formula  case  functional  remark  result
H-covered Si(001)-2×1, strained by +1.5% in its plane  reaction H* + H* → H2(g) (recombinative desorption) with one atom from each of two neighbouring top atoms that aren't dimerised (SiH-H and SiH-H), 2.44 nm² cell  RPBE//r2SCAN+rVV10  not checked against measurements  reaction energy (to the separated products) -0.05 eV; reaction energy (to the adsorbed products, before desorption) -0.05 eV; desorption energy of the gaseous product 0.01 eV
gas-phase dissociative electron attachment e⁻ + In(EtCp)Me2 → InMe2 + EtCp⁻  -  r2SCAN-D4//ωB97X-D3(BJ)  not checked against measurements  thermochemical threshold energy at 0 K 0.79 eV
asymmetric 27.8° grain boundary (2 -8 7)/(-10 4 1) (Σ13) in CsCl-type RhAl  -  LAK + Landauer transport  the same calculation in r2SCAN missed its lab check on pure metals' clean boundaries; a lower structure may exist; a form of nearly equal energy has another resistance  specific resistance 3.86 fΩ m²; mean electron reflection probability (incident from the (2 -8 7) grain) 60.3 %; mean electron reflection probability (incident from the (-10 4 1) grain) 63.0 %; Landauer conductance per area 0.1598 ×10¹⁵ S/m²
a-Si3N4 with 4.3 NH2/nm² and 4.3 NH/nm²  reaction NH2* + ethanedithiol → C2H5S2* + NH3 (ethanedithiol = 1,2-ethanedithiol), 1.16 nm² periodic slab model  optB88-vdW//r2SCAN+rVV10  not checked against measurements; its edge-sharing tetrahedra may be unusually reactive; one patch of a glass that a learned potential made; the slab has a lower form  reaction energy (from the separated reactants to the separated products) -0.29 eV